First-principles data

Calculations on SnGeSi4O12 [C2] with optB88-vdW (remark: doubtful: it includes the strain energy of another functional's geometry) yield an energy of mixing from GeSi2O6 and SnSi2O6 in the C2 structure of 3.986 meV/atom.